According to harmonic transition-state theory on r2SCAN+rVV10//rev-vdW-DF2, the reaction Ru(Me-amd)2(CO)2* → Ru(Me-amd)2(CO)* + CO* on Ru(0001) precovered with 10.1 H per nm² (1.59 nm² cell, Me-amd: N,N'-dimethylacetamidinate) (remark: the same calculation in rev-vdW-DF2 missed its lab check on clean surfaces' barriers; the search may have missed a lower arrangement of the layer; may be too fast, as any rise to the separated fragments isn't counted) has a 200 °C forward rate constant, log10(k/s⁻¹) of 8.6, a 300 °C forward rate constant, log10(k/s⁻¹) of 9.2 and a 400 °C forward rate constant, log10(k/s⁻¹) of 9.6.